Computed values

With PET-OMat-S (machine-learned potential), we obtain for Rh3RuHf4 [Amm2] a Hill shear modulus of 62.01 GPa, a VRH Young's modulus of 166.7 GPa, a highest Γ-point phonon frequency of the simulation cell of 191.9 cm-1, a ν_VRH of 0.344, a polycrystalline longitudinal elastic wave velocity vl of 4.448 km s⁻¹ and a shear sound speed (polycrystalline) of 2.168 km s⁻¹.
Calculations on ZnIr2La2 [Immm] with SevenNet-0 (machine-learned potential) yield a Hill shear modulus of 14.58 GPa, a VRH Young's modulus of 41.67 GPa, a ν_VRH of 0.429, a polycrystalline longitudinal elastic wave velocity vl of 3.305 km s⁻¹, a shear sound speed (polycrystalline) of 1.168 km s⁻¹ and a θD from elastic constants of 139.8 K.
Calculations on ordered PbSi2.5Ge2.5 [P-1] (superlattice with a 2 + 2 repeat) with PET-OMat-S (machine-learned potential) yield a Hill shear modulus of 34.61 GPa, a VRH Young's modulus of 86.00 GPa, a ν_VRH of 0.242, a polycrystalline longitudinal elastic wave velocity vl of 4.471 km s⁻¹, a shear sound speed (polycrystalline) of 2.607 km s⁻¹ and a θD from elastic constants of 294.6 K.
With GGA-PBEsol, we obtain for Al2MgSe2S2 [P-4] (superlattice with a 2 + 2 repeat) a Hill shear modulus of 20.06 GPa, a VRH Young's modulus of 51.28 GPa, a ν_VRH of 0.278, a polycrystalline longitudinal elastic wave velocity vl of 4.616 km s⁻¹, a shear sound speed (polycrystalline) of 2.560 km s⁻¹ and a θD from elastic constants of 297.4 K.
With PET-MAD-S 1.6 (machine-learned potential), we obtain for BaPdAgBiSb [P4/nmm] (1 + 1 superlattice) a Hill shear modulus of 24.15 GPa, a VRH Young's modulus of 63.88 GPa, an elastic tensor component C11 of 91.70 GPa, an elastic tensor component C12 of 36.00 GPa, an elastic tensor component C13 of 50.01 GPa and an elastic tensor component C33 of 84.21 GPa.
Calculations on Mn4TiTaB2 [Amm2] (superlattice with a 1 + 1 repeat) with MACE-MPA-0 (machine-learned potential) yield a Hill shear modulus of 118.0 GPa, a VRH Young's modulus of 300.3 GPa, a highest Γ-point phonon frequency of the simulation cell of 540.1 cm-1, a ν_VRH of 0.272, a polycrystalline longitudinal elastic wave velocity vl of 6.500 km s⁻¹ and a shear sound speed (polycrystalline) of 3.638 km s⁻¹.
Calculations on CaCoAuSiGe [Imm2] (1 + 1 superlattice) with PET-OMat-S (machine-learned potential) yield a Hill shear modulus of 39.96 GPa, a VRH Young's modulus of 103.7 GPa, a highest Γ-point phonon frequency of the simulation cell of 347.7 cm-1, a ν_VRH of 0.298, a polycrystalline longitudinal elastic wave velocity vl of 4.344 km s⁻¹ and a shear sound speed (polycrystalline) of 2.330 km s⁻¹.
Calculations on Hf4Y2C3N3 [P2/c] (superlattice with a 2 + 2 repeat) with PET-OMat-S (machine-learned potential) yield a Hill shear modulus of 155.1 GPa, a VRH Young's modulus of 371.4 GPa, a ν_VRH of 0.198, a polycrystalline longitudinal elastic wave velocity vl of 6.336 km s⁻¹, a shear sound speed (polycrystalline) of 3.889 km s⁻¹ and a θD from elastic constants of 542.3 K.
With EAM (force field), we obtain for ordered Mo0.5W0.5FePt2 [P4/mmm] (superlattice with a 1 + 1 repeat) a Hill shear modulus of 49.87 GPa, a VRH Young's modulus of 138.1 GPa, an elastic tensor component C11 of 315.0 GPa, an elastic tensor component C12 of 119.5 GPa, an elastic tensor component C13 of 179.6 GPa and an elastic tensor component C33 of 218.0 GPa.
With PET-OMat-S (machine-learned potential), we obtain for InSmTeSe [R3m] (superlattice with a 1 + 1 repeat) a Hill shear modulus of 18.57 GPa, a VRH Young's modulus of 45.89 GPa, a highest Γ-point phonon frequency of the simulation cell of 144.7 cm-1, a ν_VRH of 0.235, a polycrystalline longitudinal elastic wave velocity vl of 3.000 km s⁻¹ and a shear sound speed (polycrystalline) of 1.765 km s⁻¹.
With PET-OMat-S (machine-learned potential), we obtain for CoLaGe2Si [I4mm] a Hill shear modulus of 52.99 GPa, a VRH Young's modulus of 134.5 GPa, an elastic tensor component C11 of 160.5 GPa, an elastic tensor component C12 of 69.44 GPa, an elastic tensor component C13 of 60.44 GPa and an elastic tensor component C33 of 171.7 GPa.
Calculations on TiNi2Al2 [R3m] with MACE-MPA-0 (machine-learned potential) yield a Hill shear modulus of 28.05 GPa, a VRH Young's modulus of 77.99 GPa, an elastic tensor component C11 of 176.6 GPa, an elastic tensor component C12 of 81.64 GPa, an elastic tensor component C13 of 73.21 GPa and an elastic tensor component C33 of 273.0 GPa.
Calculations on FrKAgAuTe2 [P-3m1] (2 + 2 superlattice) with r²SCAN yield a Hill shear modulus of 15.74 GPa, a VRH Young's modulus of 39.85 GPa, an elastic tensor component C11 of 72.62 GPa, an elastic tensor component C12 of 33.30 GPa, an elastic tensor component C13 of 11.63 GPa and an elastic tensor component C33 of 30.73 GPa.
With PET-OMat-S (machine-learned potential), we obtain for SnTiS4 [Imma] (superlattice with a 1 + 1 repeat) a Hill shear modulus of 25.52 GPa, a VRH Young's modulus of 63.24 GPa, a highest Γ-point phonon frequency of the simulation cell of 336.7 cm-1, a ν_VRH of 0.239, a polycrystalline longitudinal elastic wave velocity vl of 4.513 km s⁻¹ and a shear sound speed (polycrystalline) of 2.643 km s⁻¹.
Calculations on Nb2CoIrSi2 [P-4m2] (2 + 2 superlattice) with PET-OMat-S (machine-learned potential) yield a Hill shear modulus of 91.42 GPa, a VRH Young's modulus of 236.0 GPa, a ν_VRH of 0.291, a polycrystalline longitudinal elastic wave velocity vl of 6.091 km s⁻¹, a shear sound speed (polycrystalline) of 3.308 km s⁻¹ and a θD from elastic constants of 433.1 K.
With PET-OMAD-S (machine-learned potential), we obtain for InPdNb4 [Cmmm] a Hill shear modulus of 46.59 GPa, a VRH Young's modulus of 126.9 GPa, a ν_VRH of 0.362, a polycrystalline longitudinal elastic wave velocity vl of 4.780 km s⁻¹, a shear sound speed (polycrystalline) of 2.222 km s⁻¹ and a θD from elastic constants of 287.6 K.
With EAM (force field), we obtain for ordered Mo0.5W0.5 [P4/mmm] (superlattice with a 3 + 3 repeat) a Hill shear modulus of 138.9 GPa, a VRH Young's modulus of 359.3 GPa, a ν_VRH of 0.293, a polycrystalline longitudinal elastic wave velocity vl of 5.679 km s⁻¹, a shear sound speed (polycrystalline) of 3.073 km s⁻¹ and a θD from elastic constants of 407.0 K.
With SevenNet-0 (machine-learned potential), we obtain for ZnInAsSe [R3m] a Hill shear modulus of 18.34 GPa, a VRH Young's modulus of 48.56 GPa, an elastic tensor component C11 of 74.44 GPa, an elastic tensor component C12 of 34.52 GPa, an elastic tensor component C13 of 29.55 GPa and an elastic tensor component C33 of 77.06 GPa.
With PET-MAD-S 1.6 (machine-learned potential), we obtain for AuMg2Sr [Cmcm] a Hill shear modulus of 19.63 GPa, a VRH Young's modulus of 50.26 GPa, a ν_VRH of 0.280, a polycrystalline longitudinal elastic wave velocity vl of 3.486 km s⁻¹, a shear sound speed (polycrystalline) of 1.927 km s⁻¹ and a θD from elastic constants of 215.3 K.
Calculations on MnVNbZr [Pmma] (superlattice with a 2 + 2 repeat) with MACE-MPA-0 (machine-learned potential) yield a Hill shear modulus of 37.85 GPa, a VRH Young's modulus of 105.5 GPa, a ν_VRH of 0.393, a polycrystalline longitudinal elastic wave velocity vl of 5.378 km s⁻¹, a shear sound speed (polycrystalline) of 2.257 km s⁻¹ and a θD from elastic constants of 300.3 K.
Calculations on Sb2As5P5 [Pm] (superlattice with a 1 + 1 repeat) with PET-OMAD-S (machine-learned potential) yield a Hill shear modulus of 27.09 GPa, a VRH Young's modulus of 65.80 GPa, a ν_VRH of 0.214, a polycrystalline longitudinal elastic wave velocity vl of 3.811 km s⁻¹, a shear sound speed (polycrystalline) of 2.298 km s⁻¹ and a θD from elastic constants of 274.9 K.
Calculations on CoFeNbMg [P4/mmm] (superlattice with a 2 + 2 repeat) with MACE-MPA-0 (machine-learned potential) yield a Hill shear modulus of 76.92 GPa, a VRH Young's modulus of 198.9 GPa, a ν_VRH of 0.293, a polycrystalline longitudinal elastic wave velocity vl of 6.175 km s⁻¹, a shear sound speed (polycrystalline) of 3.340 km s⁻¹ and a θD from elastic constants of 460.8 K.
Calculations on Cu4Pt3Pd3 [P2/m] (superlattice with a 1 + 1 repeat) with EAM (force field) yield a Hill shear modulus of 49.80 GPa, a VRH Young's modulus of 136.3 GPa, a ν_VRH of 0.368, a polycrystalline longitudinal elastic wave velocity vl of 4.130 km s⁻¹, a shear sound speed (polycrystalline) of 1.885 km s⁻¹ and a θD from elastic constants of 264.2 K.
Calculations on Cd6YLa [P4/nmm] (superlattice with a 2 + 2 repeat) with PET-OMAD-S (machine-learned potential) yield a Hill shear modulus of 14.20 GPa, a VRH Young's modulus of 39.26 GPa, a ν_VRH of 0.382, a polycrystalline longitudinal elastic wave velocity vl of 3.043 km s⁻¹, a shear sound speed (polycrystalline) of 1.329 km s⁻¹ and a θD from elastic constants of 156.4 K.
Calculations on InGaP2 [P3m1] (2 + 2 superlattice) with r²SCAN yield a Hill shear modulus of 42.00 GPa, a VRH Young's modulus of 106.3 GPa, a ν_VRH of 0.265, a Vickers hardness (empirical model) of 6.343 GPa, a polycrystalline longitudinal elastic wave velocity vl of 5.428 km s⁻¹ and a shear sound speed (polycrystalline) of 3.069 km s⁻¹.
With PET-OMat-S (machine-learned potential), we obtain for ordered TiFeIrAl0.5Ga0.5 [P-4m2] (superlattice with a 1 + 1 repeat) a Hill shear modulus of 107.7 GPa, a VRH Young's modulus of 274.0 GPa, a ν_VRH of 0.272, a polycrystalline longitudinal elastic wave velocity vl of 5.685 km s⁻¹, a shear sound speed (polycrystalline) of 3.183 km s⁻¹ and a θD from elastic constants of 443.6 K.
Calculations on ordered PbS0.25Se0.25Te0.5 [R-3m] with PET-MAD-S 1.6 (machine-learned potential) yield a Hill shear modulus of 22.91 GPa, a VRH Young's modulus of 58.72 GPa, an elastic tensor component C11 of 74.05 GPa, an elastic tensor component C12 of 25.20 GPa, an elastic tensor component C13 of 35.26 GPa and an elastic tensor component C33 of 63.36 GPa.
Calculations on AlAu2Mg [P63/mmc] with PET-OMAD-S (machine-learned potential) yield a Hill shear modulus of 43.59 GPa, a VRH Young's modulus of 114.9 GPa, an elastic tensor component C11 of 175.8 GPa, an elastic tensor component C12 of 83.76 GPa, an elastic tensor component C13 of 68.79 GPa and an elastic tensor component C33 of 157.9 GPa.
Calculations on ordered RbAlAs0.5P0.5 [P2/m] (superlattice with a 1 + 1 repeat) with PET-OMat-S+D3(BJ) (machine-learned potential) yield a Hill shear modulus of 20.30 GPa, a VRH Young's modulus of 50.27 GPa, a ν_VRH of 0.238, a polycrystalline longitudinal elastic wave velocity vl of 4.099 km s⁻¹, a shear sound speed (polycrystalline) of 2.404 km s⁻¹ and a θD from elastic constants of 267.6 K.
Calculations on ordered Rb0.5K0.5CuC2 [P-4m2] (superlattice with a 1 + 1 repeat) with PET-OMat-S (machine-learned potential) yield a Hill shear modulus of 16.73 GPa, a VRH Young's modulus of 43.13 GPa, a highest Γ-point phonon frequency of the simulation cell of 1969 cm-1 and a ν_VRH of 0.289.
With PET-OMat-S (machine-learned potential), we obtain for ordered CoAlSi0.5Ge0.5 [P4/nmm] (superlattice with a 2 + 2 repeat) a Hill shear modulus of 69.38 GPa, a VRH Young's modulus of 177.6 GPa, an elastic tensor component C11 of 214.6 GPa, an elastic tensor component C12 of 65.23 GPa, an elastic tensor component C13 of 93.87 GPa and an elastic tensor component C33 of 302.3 GPa.
Calculations on NiCoMn6 [P-6m2] (superlattice with a 1 + 1 repeat) with MEAM (force field) yield a Hill shear modulus of 45.61 GPa, a VRH Young's modulus of 124.2 GPa, an elastic tensor component C11 of 222.9 GPa, an elastic tensor component C12 of 124.2 GPa, an elastic tensor component C13 of 104.9 GPa and an elastic tensor component C33 of 232.8 GPa.